Within r²SCAN+rVV10, Si0.5Ge0.5(100)-(2×1), with one H on each dimer atom, after replacing 3.3 H per nm² by F (1.23 nm² cell) (remark: from a provisional projection; one random arrangement of the alloy) is found to have a pre-modification mean ICOHP of intact back-bonds to Ge and Si at surface Si sites that receive 1 added F of -5.32 eV and a ⟨ICOHP⟩ after modification (intact back bonds to Ge and Si, surface Si with 1 added F) of -5.45 eV.